Calculated properties

Crystal & Space group & System & Theory & Remark & Result \\
\hline
bare a-InGaZnO4 & - & intact adsorbed InEt3, surface coverage 0.86 nm⁻² & r2SCAN on r2SCAN+rVV10 geometries & one small patch, and a learned potential made the glass; at best metastable, as a reacted form is lower & adsorption-induced vacuum level shift ΔE_vac (relative to the surface without adsorbate) -0.63 eV \\
native oxide of molybdenum, modeled as amorphous MoO3 with 4.1 OH per nm² & - & MoCl5 adsorbed, A = 1.46 nm², P = 10 Pa & transition-state theory on r2SCAN+rVV10 & not checked against measurements; one patch of a glass that a learned potential made & common logarithm of the fraction of sites occupied by the intact molecule at equilibrium at 250 °C, disregarding reactions -3.3 \\
nitrided SiO2 on the polar faces of 4H-SiC & - & mean line of the regular Si atoms inside the amorphous SiO2 in a stack & r2SCAN ΔSCF on HSE06 geometries & one small model of the interface; the frozen core made Si's shifts 12% too large in test molecules; includes this model's interface dipole & Si 2p core-level shift with respect to the mean binding energy in the 4H-SiC interior 2.72 eV \\
shorted KNbO3 FeCAP (P4mm phase, (001) orientation) with IrO2-terminated SrIrO3(001) on both sides & - & 17 cation layers, KO-terminated, cubic perovskite SrIrO3 strained to match the film, abrupt interfaces, single domain & RPBE on r2SCAN+rVV10 geometries & the same calculation in HSE06 missed its lab check; sensitive to spin; a band edge may be pinned at the Fermi level & n-type SBH (polarization away from the interface) 1.04 eV; conduction-band offset from the electrode Fermi level (P toward the interface) 0.18 eV; Φp (P pointing away from the interface) 0.60 eV; hole barrier Φh at the interface with positive bound polarization charge 1.45 eV \\
hexagonal tantalum disilicide & P6222, No. 180 & Ru in solid solution, Δμi ≤ 0 and vacancy E_f ≥ 0 as the only bounds on the rich limits, no limits from other compounds & PBEsol on r2SCAN geometries & the same calculation in r2SCAN missed its lab check; this route is in doubt & equilibrium activation energy for diffusion by the Ta vacancy mechanism, relative to its most stable site (Ta-rich limit) 8.83 eV; activation energy for Ta-vacancy-mediated diffusion at equilibrium under Si-rich conditions, referenced to the most stable site 7.08 eV \\
Al(N(CH3)2)Cp adsorbed on Al/Ir-terminated IrAl(110) & - & - & rev-vdW-DF2 & - & shortest Al-Ir distance (adsorbate Al, surface Ir) 2.51 Å; nearest-neighbour distance from adsorbate Al to surface Al 2.57 Å; shortest C-Ir distance (adsorbate C, surface Ir) 2.22 Å; shortest C-Al distance (adsorbate C, surface Al) 2.32 Å; Al–N bond distance in the adsorbate 1.81 Å; C–N bond distance in the adsorbate 1.45 Å \\
amorphous Al2O3 network & - & reaction Al-O + H2S → Al-SH + H-O of one molecule with one Al-O bond, attack at Al 5-fold coordinated by O, leaving O 3-fold coordinated by Al at 94° and 131° to the reacting bond, one 1.88 Å bond chosen for low TS and product energies & r2SCAN+rVV10 & not checked against measurements; a learned potential made the glass; other bonds change too; the search is unsure in glasses with a metal & relative energy ΔE of the reactant complex (free gas + empty glass = 0) 0.47 eV \\
ZnO:Sr (P63mc, [Sr] = 2.6×10²¹ cm⁻³, 6.25% of Zn sites) & - & periodic neutral impurities, r2SCAN lattice of the undoped host & DFT-r2SCAN & not checked against measurements & mean Δa/a0 (free cell) 1.213 %; Δc/c upon cell relaxation 1.551 %; lattice strain ε⊥c for an unconstrained cell 1.044 %; dopant-induced linear strain normalized to dopant density 4.58 Å^3; calculated Eg(strained) − Eg(unstrained) for the dopant-induced lattice strain alone -0.060 eV \\
β-zirconium monosilicide & Cmcm, No. 63 & at the r2SCAN equilibrium geometry, lattice constants ordered c < a < b & LAK & - & ballistic conductance per unit area across the (111) plane 0.312 ×10¹⁵ S/m² \\
a free-standing (111) film of 5 cation layers cut from monoclinic (P21/c) HfO2 & - & with 1 × (O replaced by 2 Cl) on each face per 49 Å² cell & r2SCAN+rVV10 & not checked against measurements & mean bond length in cation plane 1 from each surface, averaged over both sides 2.157 Å; mean bond length in cation plane 2 from each surface, averaged over both sides 2.127 Å; mean bond length in cation plane 3 from each surface, averaged over both sides 2.125 Å \\
aqueous conversion of [MoO2(C6H4NO2)(OH)(H2O)] (distorted octahedral, singlet, ligand bound by 1 carboxyl O and 1 ring N) to [MoO2(C6H4NO2)(OH)] (trigonal bipyramidal, singlet, ligand bound by 1 carboxyl O and 1 ring N) & - & balanced by liquid water; ligand, in any protonation state: picolinate & ωB97M-V/SMD//B3LYP-D4 with no outer waters & not checked against measurements & standard-state Gibbs free energy change (25 °C) 12.2 kJ/mol \\
tetragonal (P42/nmc) HfO2 with Ca on 9.38% of the cation sites and compensating vacancies on 4.69% of the O sites & - & stress-free, one quasi-random Hf29Ca3O61 cell & DFT (LDA) & the same calculation in r2SCAN+rVV10 missed its lab check; the tetragonal cell is distorted, and is tetragonal only on average; the cell is held, and may deform if free; nearer to cubic than to tetragonal & direction-averaged clamped-strain static permittivity 25.9; minimum principal value of the static relative permittivity tensor at fixed strain 22.2; intermediate principal low-frequency dielectric constant at constant strain, ionic plus electronic 25.3; maximum principal value of the clamped static dielectric tensor (constant strain) 30.1 \\
amorphous In-Zn-O with In:Zn = 2:1 & - & In atom (neighbours O at 2.02, 2.04, 2.29, 2.30 and 2.31 Å; nearest metal Zn at 3.11 Å; 5.12 Å from the defect) at an O vacancy holding one H (charge 0; as H on metal; the missing O was bonded to 3 In; nearest metals In at 1.7 Å, Zn at 2.4 Å, In at 2.5 Å, Zn at 2.5 Å and Zn at 3.2 Å) & DFT-r2SCAN & not checked against measurements; a learned potential made the glass; the structure isn't a minimum in HSE06; it may ionize in a larger cell; this method's Ga and In couplings were 30 to 70% too small in two measured radicals; the isotropic part lacks core polarization; this form is never the stable one in HSE06 & isotropic hyperfine constant A_iso of ¹¹⁵In 24.3 MHz; smallest-magnitude eigenvalue of the In-115 hyperfine matrix 23.9 MHz; ¹¹⁵In HFCC (intermediate-magnitude principal component) 24.0 MHz; principal ¹¹⁵In hyperfine coupling constant of greatest magnitude 25.0 MHz \\
second transition state in the aqueous cleavage of the P-O bond of PO(OH)2-OSi(OH)3 (a cluster model of phosphosilicate glass) by F⁻ & - & 3 further explicit waters, etchant at 1 mol/L, associative path; at this point: P-O breaks and H transfer & ωB97M-V/SMD//B3LYP-D4 & - & Wiberg bond index of the P–O bond to the leaving group 0.25; IAO partial charge of the central P 2.26 e; IAO charge q(O) of the leaving atom -1.06 e \\
the aqueous conversion of [ReO3Cl(OH)(H2O)]⁻ (distorted octahedral, singlet) to [ReO3Cl(OH)]⁻ (trigonal bipyramidal, singlet) & - & balanced by liquid water & r2SCAN-D4/SMD//B3LYP-D4 with no outer waters & not checked against measurements & standard-state Gibbs free energy change (25 °C) -14.4 kJ/mol \\
a-SiO2 (4.1 OH/nm²) & - & reaction O-[C6H15Si]* + HfCl4 → O-HfCl3* + [C6H15Si]Cl at a full inhibitor layer of butyl(dimethylamino)dimethylsilane (bound by SiMe2(nBu)(NMe2) + H* → SiC6H15* + C2H7N; 2.1 per nm²), less one molecule per cell,, supercell area of 1.45 nm² & r2SCAN+rVV10 & one patch of a glass that a learned potential made; the slab has a lower form & Bader partial charge on the reacting O atom in the transition-state structure -1.60 e; Bader partial charge on the reacting Si atom in the transition-state structure 2.86 e; Bader partial charge on the reacting Hf atom in the transition-state structure 2.54 e; Bader partial charge on the reacting Cl atom in the transition-state structure -0.66 e \\